clean (0001) surface of ruthenium, surface Ru atom (bonded to 9 Ru, and to N of the adsorbate; 0.1 Å above the adsorbate-free surface's top heavy atom) beside intact adsorbed BuNH2, 0.99 nm⁻² coverage / RPBE ΔSCF on r2SCAN+rVV10 geometries (remark: its lab check passed, but had no case like this) / core-level Ru 3d5/2 binding energy (from the Fermi level, calibrated to one measured line): 279.83 eV / core-level Ru 3d5/2 binding-energy shift (relative to the substrate's own line): -0.16 eV